Calculated properties

P2₁/c Ag₂SiS₃(101̄) covered by Pm3̄m LaPb₃(111) was studied in r2SCAN+rVV10, where its smallest cross-interface atomic separation equals 2.82 Å and its interfacial dipole equals -0.59 eV.